{"compound": "LaNiP", "space_group": "P63/mmc", "method": "r2SCAN meta-GGA", "electronic density of states near the Fermi level (within about 0.4 eV) [states/eV per atom]": 0.518}
{"compound": "TiSi₂NbC₄", "space_group": "P3m1", "system": "neutral Nb antisite on the Ti site, periodic cell with 32 atoms", "method": "GGA-PBEsol", "electronic density of states near the Fermi level (within about 0.4 eV) [states/eV per atom]": 0.307}
{"compound": "PtY₄Se₂S", "space_group": "P2/m", "method": "r2SCAN+SOC", "electronic density of states near the Fermi level (within about 0.4 eV) [states/eV per atom]": 0.522}
{"compound": "Ga₆Nb₁₀C", "space_group": "P-31m", "system": "Si substitutional on Ga, 1 out of 12", "method": "r2SCAN meta-GGA", "electronic density of states near the Fermi level (within about 0.4 eV) [states/eV per atom]": 0.480}
{"compound": "SnAgY₂", "space_group": "P4/mmm", "system": "neutral vacant Y site, periodic cell with 32 atoms", "method": "GGA-PBEsol", "electronic density of states near the Fermi level (within about 0.4 eV) [states/eV per atom]": 0.747}
{"compound": "Zr2IrCo", "space_group": "R-3m", "method": "GGA-PBEsol", "electronic density of states near the Fermi level (within about 0.4 eV) [states/eV per atom]": 0.761, "largest atomic spin magnetic moment [μ_B]": 1.121}
{"compound": "Ni₆ScP₄", "space_group": "P-6m2", "system": "neutral H interstitial, periodic cell with 33 atoms", "method": "MS-PBEl", "electronic density of states near the Fermi level (within about 0.4 eV) [states/eV per atom]": 0.455}
{"compound": "Ga₄Zr₅", "space_group": "P6₃/mcm", "system": "Ge substitutional on Ga (8-fold site), 1 out of 16", "method": "r2SCAN meta-GGA", "electronic density of states near the Fermi level (within about 0.4 eV) [states/eV per atom]": 0.828}
{"compound": "Ga₃Ti₇Hf₃Sb₃", "space_group": "P-62m", "system": "In substitutional on Sb, 1 out of 6", "method": "DFT-LDA", "electronic density of states near the Fermi level (within about 0.4 eV) [states/eV per atom]": 0.815}
{"compound": "Pt₂Ru₃La₈", "space_group": "P-1", "system": "neutral Pt antisite on the La site (site 2 of 4), periodic cell with 26 atoms", "method": "r2SCAN meta-GGA", "electronic density of states near the Fermi level (within about 0.4 eV) [states/eV per atom]": 0.616}
{"compound": "PtCaGe", "space_group": "Imm2", "system": "Ni substitutional on Pt, 1 out of 8", "method": "HISS", "electronic density of states near the Fermi level (within about 0.4 eV) [states/eV per atom]": 0.292}
{"compound": "Al₄Cu₅Ni", "space_group": "P3m1", "system": "Sn substitutional on Al (site 1 of 4), doped with 25% tin", "method": "r2SCAN meta-GGA", "remark": "doubtful: the cells may be in different spin or electronic states, so their differences needn't come from the stated change", "electronic density of states near the Fermi level (within about 0.4 eV) [states/eV per atom]": 0.448}
{"compound": "SnSi3CGe3", "space_group": "Pm", "system": "Bi substituting for Ge (site 3 of 6), 1 in 12", "method": "BEEF-vdW", "electronic density of states near the Fermi level (within about 0.4 eV) [states/eV per atom]": 0.106}
{"compound": "Zr4AlAs", "space_group": "P4/mcc", "method": "AM05", "electronic density of states near the Fermi level (within about 0.4 eV) [states/eV per atom]": 0.682}
{"compound": "Al₃Cu₇Ru₂", "space_group": "P3m1", "system": "Zn substitutional on Cu (next to 4 Al and 10 Cu), doped with 3.57% zinc", "method": "DFT-LDA", "electronic density of states near the Fermi level (within about 0.4 eV) [states/eV per atom]": 0.508}
{"compound": "Ta14WMo", "space_group": "P4/mmm", "system": "neutral H interstitial, 32-atom cell", "method": "HSE06 hybrid DFT", "electronic density of states near the Fermi level (within about 0.4 eV) [states/eV per atom]": 0.930}
{"compound": "CoHf₃Si₃", "space_group": "C2/m", "system": "Al substitutional on Si (next to 3 Co, 5 Hf and 1 Si), 1 out of 18", "method": "r2SCAN meta-GGA", "electronic density of states near the Fermi level (within about 0.4 eV) [states/eV per atom]": 0.479}
{"compound": "HgCdOSe", "space_group": "Pca2₁", "method": "optB88-vdW", "electronic density of states near the Fermi level (within about 0.4 eV) [states/eV per atom]": 0.249}
{"compound": "La4SnSb2", "space_group": "I-42d", "method": "HSE06 hybrid DFT", "electronic density of states near the Fermi level (within about 0.4 eV) [states/eV per atom]": 0.770}
{"compound": "Ni₃PdPtFe₃", "space_group": "P4mm", "system": "Co substitutional on Pd, 1 out of 4", "method": "HISS", "remark": "doubtful: the run may have ended in a false, metastable or unconverged electronic or spin state", "electronic density of states near the Fermi level (within about 0.4 eV) [states/eV per atom]": 0.230, "spin polarization around the Fermi energy [%]": -35.93, "net magnetic moment of the simulation cell (spin only) [μ_B]": 53, "largest atomic spin magnetic moment [μ_B]": 3.393}
{"compound": "AuPtZrHf", "space_group": "P4mm", "method": "r2SCAN meta-GGA", "electronic density of states near the Fermi level (within about 0.4 eV) [states/eV per atom]": 0.664, "isotropic shear modulus μ (Hill approximation) [GPa]": 63.24, "Young's modulus E in the Hill approximation [GPa]": 166.5, "C11 [GPa]": 205.0, "C12 [GPa]": 122.4, "C13 [GPa]": 121.9}
{"compound": "GaZrSe", "space_group": "P4/nmm", "system": "neutral interstitial Ga, periodic cell with 24 atoms", "method": "r2SCAN meta-GGA", "electronic density of states near the Fermi level (within about 0.4 eV) [states/eV per atom]": 0.239}
{"compound": "AlFe₂Mn", "space_group": "F-43m", "system": "neutral Al antisite on the Mn site, periodic cell with 32 atoms", "method": "HSE06 hybrid DFT", "electronic density of states near the Fermi level (within about 0.4 eV) [states/eV per atom]": 0.350, "spin polarization around the Fermi energy [%]": 10.14, "net magnetic moment of the simulation cell (spin only) [μ_B]": 21.95, "largest atomic spin magnetic moment [μ_B]": 3.757}
{"compound": "Pt₈LaSr₃", "space_group": "Cm", "system": "neutral vacant Pt site (site 1 of 4), periodic cell with 36 atoms", "method": "HISS", "electronic density of states near the Fermi level (within about 0.4 eV) [states/eV per atom]": 0.469}